Calculated properties

1. bare Ru(0001), reaction [C4H10O3P]H* + Hf(NMe2)4 → [C4H10O3P]Hf(NMe2)3* + HNMe2 (Hf(NMe2)4 = tetrakis(dimethylamido)hafnium) at a full inhibitor layer of butylphosphonic acid (bound by BuPO3H2 → PC4H10O3* + ½ H2; 5.7 per nm²), less one molecule per cell,, 1.57 nm² cell: rev-vdW-DF2//r2SCAN+rVV10 (remark: not checked against measurements; a chelated product may be lower; a product has no bond to the surface, and might desorb; the reference layer relaxed to a lower form) reaction energy before product desorption, relative to the separated reactants -0.83 eV